Calculated properties

compound	space group	theory	E_f [eV/atom]
monoclinic Sn2Si3Ge5	C2	DFT-PBEsol	0.04